4H-carborundum, titanium–carbon defect pair (Ti_Si–C_Si), lowest-energy configuration for each charge state | HSE06 (remark: not checked against measurements) | ΔE_form at ε_vol = -1.5% (hydrostatic), q = -1, EF at VBM -72 meV | ΔE_form at ε_vol = +1.5% (hydrostatic), q = -1, EF at VBM 66 meV | change in defect formation energy at -2% biaxial strain in the (001) plane for charge state -1, with the Fermi level at the VBM -155 meV | change in defect formation energy at +2% biaxial strain in the (001) plane for charge state -1, with the Fermi level at the VBM -88 meV | ΔE_form (-1% strain, uniaxial stress ∥ [100], q = -1, EF at VBM, most stable orientation) -107 meV | ΔE_form (+1% strain, uniaxial stress ∥ [100], q = -1, EF at VBM, most stable orientation) -78 meV